Task: estimate the DFT-PBEsol result for Hf3VN (Pm-3m).
Answer: density of states N(E) averaged over approximately EF ± 0.2 eV 0.770 states/eV per atom, VRH shear modulus G 101.3 GPa, Hill-averaged Young's modulus 254.5 GPa, C11 303.4 GPa, C12 109.4 GPa and C44 104.2 GPa

Task: estimate the DFT-PBEsol result for SnZrRaBaO6 (F-43m).
Answer: formation energy from the elements -2.87 eV per atom

Task: estimate the hybrid DFT (HSE06) result for ordered ScNbSn0.75Ge0.25 (I4mm).
Answer: calculated band gap 0.00 eV

Task: estimate the hybrid DFT (HSE06) result for HfSiO4 (I-4m2).
Answer: mass density 3.289 g/cm³, avg. NN distance rNN 1.669 Å, a 8.175 Å and average of the 4 shortest interatomic distances from the Hf site 1.922 Å
When HfSiO4 (hafnon, zircon type, I41/amd) is measured, the density is 7 g/cm³.

Q: What does HISS give for CsBrCl2 (R-3m)?
A: The calculated band gap is 4.53 eV.

Q: What does DFT (r2SCAN) give for Cd3MgS2Se2 (R3m)?
A: The min. optical phonon freq. at Γ (imag. as negative) is 30.72 cm-1.

Q: What does hybrid DFT (HSE06) give for GaInNAs (R3m) (-3% biaxial strain in the (0001) plane)?
A: The volume is 18.2 Å³ per atom.

Q: What does PBEsol+D3(BJ) give for CuKCl2 (I-42d) (remark: doubtful: it relaxed to a cell whose proportions differ from the given one's by over 8%)?
A: The calculated band gap is 1.58 eV.

Q: What does optPBE-vdW give for Ta3NbAs4O4 (P1)?
A: The volume is 16.1 Å³ per atom.

Task: estimate the DFT (r2SCAN) result for Mg4Co2Fe (I4/mmm) (on the lattice of FeCo2Al4) (remark: doubtful).
Answer: min. optical phonon freq. at Γ (imag. as negative) -96.41 cm-1

Task: estimate the hybrid DFT (HSE06) result for NaGeO6I (P312) (-1% biaxial strain in the (0001) plane).
Answer: (0001) out-of-plane strain 0.652 %

Q: What does PET-OMat-S (machine-learned potential) give for InGa3N3As (Cm) (+3% biaxial strain in the (010) plane)?
A: The volume is 15.8 Å³ per atom.